Calculated properties

At the r²SCAN+rVV10 level, RbLaO2(0001) on a Cs2TeBr6(111) substrate shows a work of separation of 0.29 J/m², a shortest distance across of 3.50 Å and an interface dipole of -2.00 eV.
According to r²SCAN with HSE06 band edges, a HfC/ZnTe(001) Schottky junction (remark: this method failed a lab check: a barrier's change between two contacts on one III–V crystal; this method failed a lab check: a barrier's change between two nitrides or other such compounds on Si or Ge) has an electron barrier of 0.75 eV and a hole barrier of 1.20 eV.
According to HSE06 with spin–orbit coupling, the AlSb0.25As0.75/Ge0.875Si0.125 heterojunction, pseudomorphic on GaAs(110) (remark: this method failed a lab check: barrier for electrons) has an electron barrier from the first layer into the second of 0.172 eV.
According to r²SCAN, a Nb3In/diamond(111) Schottky junction has an interface energy of 3.32 J/m².